According to HSE06-D3(BJ)//r2SCAN+rVV10, the etch step (*N)(*O)2SiF + HF(g) → (*N)(*O)SiF2 + *OH (HF breaking the Si-O back bond) on a-Si2N2O (1.7 NH2 nm⁻², 3.4 OH nm⁻², 3.4 NH nm⁻²) (at the Si that starts bonded to F at 1.59, O at 1.62, O at 1.62 and N at 1.70 Å, whose 1.62 Å bond breaks, 1.18 nm² cell) (remark: not checked against measurements; its edge-sharing tetrahedra may be unusually reactive; one patch of a glass that a learned potential made; one site of one small amorphous model; the surface is metastable, as it has a lower form) has a product energy relative to the separated reactants of -0.31 eV.
At the r2SCAN+rVV10 level, a gain peak (mostly the antisymmetric C-H stretch of CH3 bonded to Si) in the infrared difference spectrum (after less before, reacting groups only, field normal to the surface, 20 cm-1 line width) of the step SiMe3(NMe2) → SiMe3* + NMe2* on clean MgO(100) (1.4 nm² cell) (remark: not checked against measurements; the product may have lower forms) shows an IR intensity gain per cell, expressed as a single line of equal peak height of 4.2 km/mol.
According to HISS, Ba on Hf's site next to F on O's site in monoclinic HfO2 [P21/c] (on the O site with 3 Hf neighbours at a mean 2.08 Å, net spin 1 μB at charge +2 and 0 μB at charge +1) (remark: such values missed their lab check) has a ΔE_rel at q = +2, initial geometry q = +1 of 1.34 eV, a HR factor, q = +2, starting at the q = +1 geometry of 45, a ħω_eff, charge state q = +2, along the +2/+1 configuration coordinate of 26 meV, a ΔE_rel at q = +1, initial geometry q = +2 of 1.60 eV, a HR factor, q = +1, starting at the q = +2 geometry of 49 and a ħω_eff, charge state q = +1, along the +2/+1 configuration coordinate of 29 meV.
According to DFT (LDA), rock salt Al0.67Sc0.33N with Zn on 4.17% of the cation sites and Hf on 4.17% of the cation sites (stress-free, one quasi-random Al28Sc16Hf2Zn2N48 cell) (remark: the same calculation in r2SCAN+rVV10 missed its lab check) has a relative energy with respect to the wurtzite phase of 2.9 meV per formula unit.
At the harmonic transition-state theory on optB88-vdW//rev-vdW-DF2 level, the reaction SiHOCH(CH3)2* → CH3CH(CH3)O* + SiH* on Si/Ti-terminated C54-TiSi2(131) (axes a < b < c) (remark: the same calculation in rev-vdW-DF2 missed its lab check on barriers) shows a log10 k_fwd (s⁻¹) at 200 °C of 11.7, a log10 k_fwd (s⁻¹) at 300 °C of 11.9, a log10 k_fwd (s⁻¹) at 400 °C of 12.0 and a log10 of the reverse reaction rate per site in s⁻¹ at unit coverages and 300 °C of 7.8.
At the ωB97X-D3(BJ) level, gaseous TeCl(OtBu)⁺ (doublet, cation of: (tert-butoxo)chlorotellurium) shows a ZPVE of 3.468 eV.
At the optB88-vdW on rev-vdW-DF2 geometries level, an ordered monolayer of C6H6O (R-OH → RO* + ½ H2, R = phenyl) on adsorbate-free Au(111) surface (3.43 molecules per nm², 1 per cell) (remark: not checked against measurements; without the herringbone reconstruction) shows a grafting energy per molecule from the vapour onto the ungrafted surface (favourable when negative) of 0.29 eV.
At the r2SCAN+rVV10 level, the band of the symmetric Si-H stretch of SiH3 bonded to Si (one mode per cell) at the reacting site after the step Si2H6(g) → SiH3* + SiH3* (at the two atoms of one dimer (bare Si and bare C)) on otherwise H-covered Si(001)-2×1 (2.4 nm² cell) (remark: not checked against measurements; the product may have lower forms) shows an infrared intensity per cell for polarization perpendicular to the surface of 4.6 km/mol.